MS-B86bl predicts that tetragonal Ag4Hg5Al [P4/mmm, no. 123] has a calculated bandgap of 0.00 eV.